DFT results

We ran HSE06-D3(BJ)//r2SCAN+rVV10 on the etch reaction LaF3(s) + CH3CN(g) → LaF3(CH3CN)(g) of bulk LaF3 [P-3c1] (remark: only r2SCAN+rVV10 has a lab check's verdict) and found that its net reaction energy per atom removed is 3.49 eV.
When the NH2⁻ + YBr2 fragmentation channel in DEA to gaseous YBr2(NH2) is calculated with r2SCAN-D4//ωB97X-D3(BJ) (remark: not checked against measurements), the Eth (thermochemical, 0 K) is 3.69 eV.
We ran PBE0-D3(BJ)//ωB97X-D3(BJ) on e + La(NH2)2 → NH2 + La(NH2)+ + 2e (dissociative ionization, gas phase) (remark: not checked against measurements) and found that its Eth (thermochemical, 0 K) is 9.04 eV.
We ran RPBE//rev-vdW-DF2 on SiClF2 surface species on a NiSi2(111) slab with silicon termination (remark: the same calculation in rev-vdW-DF2 missed its lab check) and found that its formation energy relative to HF(g), SiH4(g), HCl(g) and H2(g) is -3.19 eV.
When indium-doped GaN, hexagonal BN-like polymorph with planarity enforced, 33.3% cation-site doping (film constrained in plane to the (0001) net of the wurtzite phase, equibiaxial strain -3%, alloy modeled by one Ga32In16N48 SQS) is calculated with r2SCAN (remark: not checked against measurements), the energy relative to the wurtzite film is 597.1 meV per formula unit.
We ran r2SCAN ΔSCF on r2SCAN+rVV10 geometries on an N atom (in C6H16NSi; bonded to 2 C and Si; accepting an H bond from O) of the adsorbed product of the step O-H* + SiMe3(NEt2) → O-SiMe2(NEt2)* + CH4 on a-SiO2 (4.1 OH/nm²) (coverage = 0.69/nm2) (remark: its lab check passed, but had no case like this; one small patch, and a learned potential made the glass; the surface is metastable, as it has a lower form; the product may have lower forms) and found that its EB(N 1s) (adsorbate-free surface E_vac = 0, calibrated to one experimental line) is 404.08 eV.
We ran PBEsol at r2SCAN's lattice on C on Al's site next to interstitial H in alpha-Al2O3 [R-3c] (charge 0, C3 symmetry) and found that its C–H bond length at the defect is 1.058 Å.
We ran rev-vdW-DF2 on ring-C5 adsorbed on Mo(110) (ring-C5: a ring of bare carbon atoms) (remark: this method missed its lab check) and found that its formation energy ΔEf with respect to gaseous CH4 and H2 is 6.97 eV.
When the gas-phase ion-pair formation e⁻ + Ir(Me-amd) → Ir⁻ + Me-amd⁺ (rearranged) + e⁻ (Me-amd: N,N'-dimethylacetamidinato) is calculated with B2GP-PLYP-D3(BJ)//ωB97X-D3(BJ) (remark: not checked against measurements), the Eth (thermochemical, 0 K) is 9.88 eV.
We ran HSE06 on B substituting for Si neighboring a Si vacancy defect in zinc-blende SiGe (an ordered alloy, charge -1, spin 1, about Cs symmetry, nucleus: Ge with 3 Si at 2.42 Å, with the most spin) (remark: the isotropic part lacks core polarization) and found that its ⁷³Ge isotropic HF parameter a is -110 MHz and its b(⁷³Ge) (hyperfine tensor with A∥ = a + 2b) is -7.37 MHz.
When a Ga atom (bonded to 1 H at 1.76 Å and 4 N at 1.99 to 2.03 Å; bonded to the added H; 1.6 Å into the GaN from the interface at the N face (000-1) of GaN) at interstitial H (charge -1; 2.2 Å into the GaN from the interface at the N face (000-1) of GaN) in a stack of Al2O3 film on the GaN(0001) substrate is calculated with HSE06 ΔSCF (remark: atoms' shifts narrowly missed their lab check; one small model of the interface; the glass has partly ordered), the shift in the gallium 2p core-electron binding energy from its mean inside the pristine GaN is -0.47 eV.
When an adlayer of CH3O on Si-terminated tetragonal MoSi2(112) (1.24 nm² cell) is calculated with rev-vdW-DF2 (remark: the surface itself rearranges; at best metastable in rev-vdW-DF2; may be far too high, as forms that rebuild the surface were set aside), the electron work function at a surface coverage of 12.1 nm⁻² is 2.73 eV and the q_Bader per adsorbate (average, 12.1 nm⁻²) is -0.81 e.